[DFT-LDA] Pt-Li-Zn-Sn compound Pt3Li3ZnSn (Pmm2, orthorhombic): formation energy from the elements = -0.5 eV per atom
[PBE+U] lutetium zinc iron oxide (LuZn4FeO7) (P63/mmc, hexagonal): formation energy from the elements = -2.2 eV per atom